[r²SCAN] N_O point defect close to the interface of amorphous Al2O3 on amorphous InGaZn4O7, 2.2 Å into the a-InGaZn4O7 from interface 1 (remark: one site in one model; shallow levels aren't counted; includes a wider rearrangement of the stack; a more oxidized form may be more stable): stable charge state at the a-InGaZn4O7 VBM = 5 e, stable charge q with the Fermi energy at the amorphous InGaZn4O7 conduction-band edge = -1 e